amorphous In-Ga-Zn oxide (In:Ga:Zn = 1:1:2), O atom (neighbours Ga at 1.83 Å (which has 4 O), Zn at 1.92 Å (4 O), Zn at 1.92 Å (4 O); 3.45 Å from the defect) at an O vacancy (charge +2; the missing O was bonded to 4 Zn; nearest metals Zn at 2.2 Å, Zn at 2.5 Å, Zn at 2.6 Å, Ga at 3.3 Å and Ga at 3.6 Å) by r²SCAN with half a core hole (remark: such values missed their lab check; a learned potential made the glass) -> O K-edge NEXAFS onset shift referenced to the same atom without the defect -0.68 eV, O K-edge XANES centroid shift (same atom, with defect minus without) 0.17 eV
pristine (001) facet of C54-type TiSi2, N atom (in C6H18HfN3; bonded to 2 C and Hf, and to Ti of the surface; one of 2 alike) of reacted HfCp(NMe2)3 (split into C6H18HfN3 (on Si and Ti) and C5H5 (on Ti)), at a coverage of 0.64/nm² by RPBE ΔSCF on r²SCAN+rVV10 geometries (remark: its lab check passed, but had no case like this; the thin slab distorts; the surface is metastable, as it has a lower form; other products may be lower) -> N 1s binding energy (referenced to the Fermi level, calibrated to one measured line) 398.39 eV
Ru solute at the Σ13(510)[001] symmetric tilt grain boundary of fcc Cu, segregant areal density 1.02 nm^-2 by DFT-PBEsol (remark: the same calculation in r2SCAN missed its lab check) -> lowest segregation energy E_seg,min with respect to the most stable solute site in bulk Cu (negative if bound) -0.18 eV
OH-covered (0001) face of α-Al2O3 bearing 15.3 bridging OH groups per square nanometre, ordered monolayer of the aminosilane C15H35NOSi (O-H* + R-SiMe2(NMe2) → O-SiMe2R* + HNMe2, R = 11-hydroxyundecyl), areal density 3.41 nm⁻², 2-molecule supercell by r²SCAN+rVV10 on rev-vdW-DF2 geometries (remark: not checked against measurements) -> energy change per molecule on reaction of the gas with the uncoated surface (negative if energy is released) -0.35 eV
monoclinic HfO2 (P21/c), Al on Hf's site next to Ta on Hf's site, in its lowest form at each charge by DD-r²SCAN (remark: the supercell may bias an open shell's anisotropy; not checked against measurements) -> change in formation energy per unit tensile biaxial strain in the (001) plane for charge state -1 with the Fermi level at the valence band maximum 225 meV/%, first derivative of the defect formation energy with respect to tensile strain, [100] uniaxial stress, q = -1, Fermi level pinned at the top of the valence band -9 meV/%
a-InGaO (In:Ga = 2:1), O atom (bonded to 2 In and 1 Ga; 3.89 Å from the defect) at an O vacancy (charge 0; the missing O was bonded to 1 In and 2 Ga; nearest metals Ga at 1.7 Å, Ga at 2.0 Å, In at 2.4 Å, In at 2.9 Å and Ga at 3.7 Å) by DFT-r2SCAN (remark: not checked against measurements; a learned potential made the glass; it may ionize in a larger cell; with the core hole its sign may differ) -> O 1s BE shift (initial state only) vs. mean O BE of the defect-free film -0.20 eV, initial-state oxygen 1s core-electron binding energy minus that of the same atom without the defect 0.01 eV
Cr in the symmetric tilt Σ3(112)/[1-10] GB of fcc Rh, 0.71 nm² per solute atom by DFT-r2SCAN (remark: not checked against measurements) -> free surface segregation energy E_seg (bulk Rh substitutional reference, most stable site on either fracture surface, exothermic negative) -0.24 eV
zinc-blende SiC, Br incorporated on the C sublattice, defects of charge +1, ignoring scattering from mobile carriers by PBEsol (partly with r²SCAN force constants) + T-matrix and Boltzmann transport (remark: the same calculation in r2SCAN missed its lab check on dopants that give free carriers; the defect's scattering is probably a little low; may not be converged in the phonon mesh; from a small supercell, whose images affect the defect strongly) -> defect concentration at which κ_latt(300 K) is 10% below its defect-free value 1.6e+18 per cm³, defect concentration at which κ_latt(300 K) is 50% below its defect-free value 4.5e+19 per cm³
InP (F-43m), Cu on In's site at the P core of the Lomer edge dislocation, Burgers vector 1/2⟨110⟩, line along ⟨110⟩, glide plane (001), core structure: 5/7 ring, one defect per 16.7 Å of line by DFT-r2SCAN (remark: the crystal between the cell's cores is strongly sheared) -> shortest interatomic distance from Cu in the bulk crystal (charge state -2) 2.31 Å, Löwdin charge of Cu in the bulk, charge state -2 0.76 e
aqueous cleavage of the Ge-Ge bond of GeH2-Ge on an edge of a ten-atom cage cut from germanium and capped with H, as on a (100) face (a cluster model of germanium) by HF2⁻, with 3 extra water molecules treated explicitly, 1 mol L⁻¹ etchant, direct pathway involving no adduct by ωB97M-V/SMD//B3LYP-D4 (remark: this method missed its lab check; rough, as its top isn't a saddle; ωB97M-V's barriers for Ge and SiGe are far above those from measured etch rates) -> ΔE‡_elec(gas) contribution to ΔG‡ (25 °C) -30.6 kJ/mol, continuum solvation correction ΔΔG_solv to the free-energy barrier at 25 °C 111.0 kJ/mol, ΔZPE term of the free-energy barrier ΔG‡ at 25 °C 6.1 kJ/mol, thermal enthalpy correction to ΔG‡ (excluding ZPE) at 25 °C 2.2 kJ/mol, activation entropy term −TΔS‡ at 25 °C 50.3 kJ/mol
interstitial O in amorphous In2O3, at a site where it rests at charge 0 as a peroxide ion, with O bonded to In at 2.17 Å, In at 2.46 Å, In at 2.46 Å, and O bonded to In at 2.12 Å, In at 2.22 Å by HISS (remark: a learned potential made the glass; not checked against measurements, and a related check on crystals missed; a single hole may be bound too weakly; one site in one model; may include the glass's own relaxation; includes a lasting rearrangement of the glass) -> effective electron–electron correlation energy U -0.54 eV
a-InGaO (In:Ga = 1:2), O atom (bonded to 2 In and 1 Ga at 1.76 to 2.15 Å), quenched structure 4, no defects by HSE06 on r²SCAN geometries (remark: such values missed their lab check; a learned potential made the glass) -> ¹⁷O C_Q 5.13 MHz